Calculated properties

r²SCAN run on Ag2ZrSn in P4/mmm finished: shortest Ag–Ag bond length = 2.93 Å, minimum Zr–Sn interatomic distance = 2.93 Å